Computed values

Mn$_5$Au$_6$ [Immm]; MACE-MPA-0 (machine-learned potential) (remark: not the ground state); lowest Γ-point phonon frequency excluding acoustic modes (imaginary reported as negative): 45.21 cm-1
Al$_2$YInN$_4$ [P3m1], +3% biaxial strain in the (0001) plane; DFT (PBEsol); lowest Γ-point phonon frequency excluding acoustic modes (imaginary reported as negative): 64.92 cm-1; one-third of the trace of the high-frequency dielectric tensor: 6.462; polarization-averaged long-wavelength refractive index: 2.542
Fe$_2$BaSb$_4$O$_{14}$ [C2/c]; MACE-MPA-0 (machine-learned potential); lowest Γ-point phonon frequency excluding acoustic modes (imaginary reported as negative): 14.33 cm-1
InBa$_3$O [Pm$\bar{3}$m]; DFT (PBEsol); lowest Γ-point phonon frequency excluding acoustic modes (imaginary reported as negative): 35.65 cm-1
In$_9$AuNi$_5$ [P31m]; DFT (PBEsol); lowest Γ-point phonon frequency excluding acoustic modes (imaginary reported as negative): 47.53 cm-1
Ni2Si [Fm-3m], on the lattice of Pd2Si; PET-OMat-S (machine-learned potential); lowest Γ-point phonon frequency excluding acoustic modes (imaginary reported as negative): 138.7 cm-1
CoCr$_4$Ta$_5$ [P4/mmm]; PET-OMat-S (machine-learned potential); lowest Γ-point phonon frequency excluding acoustic modes (imaginary reported as negative): 42.16 cm-1
YTa3O9 [Pnma]; DFT (PBEsol); lowest Γ-point phonon frequency excluding acoustic modes (imaginary reported as negative): 42.51 cm-1; one-third of the trace of the high-frequency dielectric tensor: 5.576; polarization-averaged long-wavelength refractive index: 2.361
ScB$_4$As$_5$ [I$\bar{4}$]; GFN1-xTB (tight binding); lowest Γ-point phonon frequency excluding acoustic modes (imaginary reported as negative): 107.0 cm-1
Al$_2$GaP$_3$ [P3m1], -1.6% uniaxial strain along [0001]; DFT (PBEsol); lowest Γ-point phonon frequency excluding acoustic modes (imaginary reported as negative): 81.94 cm-1
AlLiMg$_2$Te$_4$ [I$\bar{4}$2m]; SevenNet-0 (machine-learned potential); lowest Γ-point phonon frequency excluding acoustic modes (imaginary reported as negative): 54.99 cm-1
MoV$_2$O$_6$ [P$\bar{3}$1m]; MACE-MPA-0 (machine-learned potential); lowest Γ-point phonon frequency excluding acoustic modes (imaginary reported as negative): 96.87 cm-1
In$_4$NPAs$_2$ [P3m1]; PET-MAD-S 1.6 (machine-learned potential); lowest Γ-point phonon frequency excluding acoustic modes (imaginary reported as negative): 36.68 cm-1
ordered Mg$_{0.5}$Cd$_{0.5}$S$_{0.75}$Se$_{0.25}$ [Cmm2]; MACE-MPA-0 (machine-learned potential); lowest Γ-point phonon frequency excluding acoustic modes (imaginary reported as negative): 48.17 cm-1
wurtz-stannite CdAg$_2$SiS$_4$; PET-OMAD-S (machine-learned potential); lowest Γ-point phonon frequency excluding acoustic modes (imaginary reported as negative): 34.59 cm-1
RuCu$_3$F$_7$ [Cm]; DFT (PBEsol); lowest Γ-point phonon frequency excluding acoustic modes (imaginary reported as negative): 29.59 cm-1